We ran PBEsol on the (100) face of orthorhombic BaSn2O3 in Imma, no. 74 (9.2 Å film) and found that its IP is 4.21 eV.
We ran HSE12 on the (100) face of tetragonal CaB2C2 in I4/mcm, no. 140 (10.7 Å film) and found that its IP is 5.60 eV.